DFT results

Formula	Space group	System	measured	Functional	Result
ordered Mg0.2Hg0.4Cd0.4Te	R3m	gap: HSE06, wavelength: 589, thickness: 30	-	an independent-particle absorption spectrum (r²SCAN+rVV10, shifted to HSE06's gap)	calculated height of the onset of absorption above the band gap 0.04 eV; refractive index at 589 nm 3.12; birefringence at 589 nm 0.125
orthorhombic perovskite strontium zirconate	Pnma	-	-	an independent-particle absorption spectrum (r²SCAN, shifted to HSE06's gap)	calculated height of the onset of absorption above the band gap 0.18 eV; birefringence at 589 nm 0.010; refractive index at 589 nm 2.02
SnGa2MgAs4	I-42m	gap: HSE06, wavelength: 589, thickness: 500	-	an independent-particle absorption spectrum (r²SCAN, shifted to HSE06's gap)	calculated height of the onset of absorption above the band gap 0.07 eV; refractive index at 589 nm 3.76; birefringence at 589 nm 0.077
Mg3HgS4	P-43m	-	-	an independent-particle absorption spectrum (r²SCAN, shifted to HSE06's gap)	calculated height of the onset of absorption above the band gap 0.01 eV
Fe9O10	P-1	gap: own, wavelength: 633, thickness: 200	-	r²SCAN+U	calculated height of the onset of absorption above the band gap 0.13 eV; refractive index at 633 nm 2.12; birefringence at 633 nm 0.678
MgCu2GeSe4	I-42m	-	-	an independent-particle absorption spectrum (r²SCAN+rVV10, shifted to HSE06's gap)	calculated height of the onset of absorption above the band gap 0.03 eV; birefringence at 589 nm 0.235; refractive index at 589 nm 3.32
ordered Mg0.5Hg0.5O	R-3m	-	-	an independent-particle absorption spectrum (r²SCAN, shifted to HSE06's gap)	calculated height of the onset of absorption above the band gap 0.70 eV; birefringence at 589 nm 0.388; refractive index at 589 nm 2.26
Al2GeS	I-42d	gap: HSE06, wavelength: 589, thickness: 500	-	an independent-particle absorption spectrum (r²SCAN, shifted to HSE06's gap)	calculated height of the onset of absorption above the band gap 0.57 eV; refractive index at 589 nm 3.36; birefringence at 589 nm 0.106
double perovskite Ca2FeWO6	P21/c	gap: own, wavelength: 500, thickness: 500	-	r²SCAN+U	calculated height of the onset of absorption above the band gap 0.16 eV; calculated Kane energy of the transition across the least direct gap 0.00 eV; refractive index at 500 nm 2.33; birefringence at 500 nm 0.268
CuPt-ordered Ga0.5Al0.5As	-	gap: HSE06, wavelength: 193, thickness: 500	-	an independent-particle absorption spectrum (r²SCAN, shifted to HSE06's gap)	calculated height of the onset of absorption above the band gap 0.06 eV; refractive index at 193 nm 1.96; birefringence at 193 nm 0.047
BaGeS3	P2_1/c	gap: HSE06, wavelength: 589, thickness: 500	-	an independent-particle absorption spectrum (r²SCAN, shifted to HSE06's gap)	calculated height of the onset of absorption above the band gap 0.20 eV; refractive index at 589 nm 2.30; birefringence at 589 nm 0.145
Si2BP	P222_1	-	-	an independent-particle absorption spectrum (r²SCAN, shifted to G0W0's gap)	calculated height of the onset of absorption above the band gap 0.53 eV; birefringence at 589 nm 0.083; refractive index at 589 nm 3.48
Ba3CaNb2O9	P-3m1	gap: HSE06, wavelength: 589, thickness: 500	-	an independent-particle absorption spectrum (r²SCAN, shifted to HSE06's gap)	calculated height of the onset of absorption above the band gap 0.31 eV; refractive index at 589 nm 2.12; birefringence at 589 nm 0.030
AgMgInTe3	Cm	-	-	an independent-particle absorption spectrum (r²SCAN+rVV10, shifted to HSE06's gap)	calculated height of the onset of absorption above the band gap 0.23 eV; birefringence at 589 nm 0.549; refractive index at 589 nm 3.03
WMn3O6	R-3	gap: HSE06, wavelength: 589, thickness: 500	-	an independent-particle absorption spectrum (r²SCAN, shifted to HSE06's gap)	calculated height of the onset of absorption above the band gap 0.07 eV; refractive index at 589 nm 2.56; birefringence at 589 nm 0.033
ZnCu2GeTe2S2	P2_12_12	-	-	an independent-particle absorption spectrum (r²SCAN+rVV10, shifted to HSE06's gap)	calculated height of the onset of absorption above the band gap 0.16 eV; birefringence at 589 nm 0.837; refractive index at 589 nm 3.29
CuGa3P2Se2	P-4m2	-	-	an independent-particle absorption spectrum (r²SCAN, shifted to HSE06's gap)	calculated height of the onset of absorption above the band gap 0.09 eV; birefringence at 589 nm 0.150; refractive index at 589 nm 3.25
CdHg2Te2S	Cmc2_1	-	-	an independent-particle absorption spectrum (r²SCAN, shifted to HSE06's gap)	calculated height of the onset of absorption above the band gap 0.06 eV; birefringence at 589 nm 0.035; refractive index at 589 nm 3.12
zirconium(IV) nitride	Pnma	-	Zr3N4 (phase not stated): refractive index 3.2	an independent-particle absorption spectrum (r²SCAN, shifted to HSE06's gap)	calculated height of the onset of absorption above the band gap 0.20 eV; birefringence at 589 nm 0.250; refractive index at 589 nm 3.29
V3SrO7	Pmmn	gap: own, wavelength: 589, thickness: 500	-	r²SCAN+U	calculated height of the onset of absorption above the band gap 0.17 eV; calculated Kane energy of the transition across the least direct gap 0.03 eV; refractive index at 589 nm 2.17; birefringence at 589 nm 0.294
BeCu2SiTe4	I-42m	-	-	an independent-particle absorption spectrum (r²SCAN, shifted to HSE06's gap)	calculated height of the onset of absorption above the band gap 0.35 eV; birefringence at 589 nm 0.405; refractive index at 589 nm 3.23
ordered In0.75Al1.25O3	Ia-3d	-	-	an independent-particle absorption spectrum (r²SCAN, shifted to HSE06's gap)	calculated height of the onset of absorption above the band gap 0.61 eV; birefringence at 589 nm 0.000; refractive index at 589 nm 1.87
In2AgSbTe2	I-4m2	-	-	an independent-particle absorption spectrum (r²SCAN, shifted to HSE06's gap)	calculated height of the onset of absorption above the band gap 0.07 eV; birefringence at 589 nm 0.255; refractive index at 589 nm 3.28
AlZnSbTe	R3m	-	-	an independent-particle absorption spectrum (r²SCAN, shifted to HSE06's gap)	calculated height of the onset of absorption above the band gap 0.21 eV; birefringence at 589 nm 0.104; refractive index at 589 nm 3.34